* YAu4P2F in Cmmm, No. 65: r2SCAN+rVV10 volumetric mass density 10.36 g/cm³, decomposition energy ΔE_d (compound minus competing phases) 204 meV per atom, atomization energy per atom 4.35 eV atom⁻¹, DOS at the Fermi level 0.18 per eV per atom
* Sc3O5 in P-6m2, No. 187: r²SCAN (remark: the magnetic order is undecided) magnetic moment 0.12 Bohr magnetons per atom
* InTiO in C2, No. 5: r²SCAN formation energy per atom -1.83 eV atom⁻¹
* Zr2IrPtGeSb in Pmm2, No. 25: r²SCAN atomic volume 20.4 Å³/atom
* Al6ON3 in C2/m: r²SCAN calculated band-gap energy 0.00 eV
* BaCuFeF6 in P2_12_12_1, No. 19: r2SCAN+U (remark: the magnetic order is undecided) magnetic moment 0.00 Bohr magnetons per atom
* TbSn3Bi5 in P4/mmm, No. 123: r2SCAN+rVV10 atomic volume 31.1 Å³/atom
* CrNiC in Pc, No. 7: r²SCAN formation energy per atom 0.07 eV atom⁻¹
* ZrNiCu2 in I4/mmm, No. 139: r²SCAN magnetic moment 0.00 Bohr magnetons per atom
* NiW2O7 in P1, No. 1: r2SCAN+U+rVV10 formation energy per atom -1.87 eV atom⁻¹
* Cu3O2 in I4_1/amd, No. 141: r2SCAN+U (remark: not an altermagnet) current spin polarization P (maximized over direction) 0.00 %, maximal altermagnetic spin-splitting energy 0.00 eV, average AM spin splitting 0.000 eV
* Cr2SiO4 in Fddd: r2SCAN+U incompressibility 117 GPa [observed: bulk modulus 95 GPa]